* MgGa2SSe3 (P1): PET-OMat-S+D3(BJ) (machine-learned potential) lowest Γ-point phonon frequency excluding acoustic modes (imaginary reported as negative) 80.63 cm⁻¹
* ordered Mg$_{0.8}$Hg$_{0.2}$Se (R-3m): DFT (PBEsol) lowest Γ-point phonon frequency excluding acoustic modes (imaginary reported as negative) -29.33 cm⁻¹, strong-absorption onset (α = 10 μm⁻¹) 2.150 eV, reflectance at 589 nm 33.15 %, real refractive index (589 nm) 3.660, extinction coefficient at 589 nm 0.428, real refractive index (193 nm) 2.212